Computed values

BaZr4Tc2RuSn in P4/nmm, #129 by r2SCAN → magnetic moment per atom 0.00 μB per atom